formula; space group; case; method; remark; result
Ga3P2As; P63mc; Hg substituting for Ga (next to 1 As and 3 P), 1 in 24; HSE06 hybrid DFT; -; "calculated widest gap near the Fermi level 1.558 eV; calculated gap between filled and empty levels 0.000 eV"
TaTe2Br2; C2/m; -; HISS; -; density of states within about 0.2 eV of the Fermi level 0.257 states/eV per atom
CaPt2GaSi; P4/nmm; -; HSE06 hybrid DFT; doubtful: it includes the strain energy of another functional's geometry; energy of formation -1.02 eV/atom
Mo6BiSe8; R-3; neutral Mo vacancy, 30-atom cell; HSE06 hybrid DFT; -; density of states within about 0.4 eV of the Fermi level 0.210 states/eV per atom